Simulation summary

1. C3Si5 [R3m], (11-20) surface, 6.4 Å film: WC D(E) averaged from about 0.2 eV below to about 0.2 eV above EF 0.236 states/eV per atom
2. hcp Hf [P63/mmc]: PBEsol D(E) averaged from about 0.2 eV below to about 0.2 eV above EF 0.794 states/eV per atom, Fermi velocity averaged over the Fermi surface 3.955 10⁵ m/s
3. SeTeW, neutral Se vacancy (V_Se) in a sheet, 36-atom supercell: r2SCAN calculated largest eigenvalue gap in the neighborhood of the Fermi level 1.217 eV, calculated HOMO-LUMO gap 1.217 eV
4. AuAlTe2 [P3m1]: PET-OMat-S (machine-learned potential) bulk modulus K 42 GPa
5. R8 Si [R-3], under -1% of biaxial strain in the (0001) plane: PBEsol length of lattice vector a 9.275 Å, c-axis length 5.641 Å
6. O3SrTi [R3m], substitutional In impurity at the Ti site (In_Ti), site fraction 1/7: PBE length of lattice vector a 5.631 Å, c-axis length 6.916 Å, average distance from the impurity site to the 6 nearest atoms 2.120 Å, lattice volume change on a per-atom basis 2.870 %
7. (001) rocksalt ClK surface [Fm-3m], 9.4 Å slab: PBE+D3(BJ) electron affinity (EA) 1.19 eV; vs experiment: ClK (Fm-3m): electron affinity = 0.4 eV
8. Pd3P2S8 [P-3m1], In substituting for Pd, 11.1% In: vdW-DF-C09 total spin moment per cell 0.961 Bohr magnetons, maximum local spin moment 0.243 Bohr magnetons
9. B6N5P [P31m]: r2SCAN (remark: doubtful: it includes the strain energy of another functional's geometry) heat of formation -0.82 eV per atom
10. Pt2CuAl [P4/mmm], Sn substituting for Al, 25% Sn: PW91 D(E) averaged from about 0.4 eV below to about 0.4 eV above EF 0.240 states/eV per atom
11. BiAlO3 [I4/mcm]: PBE theoretical density 8.560 g/cm^3, average nearest-neighbor distance 2.032 Å, length of lattice vector a 5.353 Å, c-axis length 7.690 Å, average nearest-neighbor distance around Bi (CN = 12) 2.698 Å; vs experiment: BiAlO3 (perovskite, R3c): density = 8.201 g/cm³ (from unit-cell volume)
12. (010) HfO2 surface [P21212], 10.3 Å slab: MACE-MPA-0 (machine-learned potential) surface energy 2.68 J m-2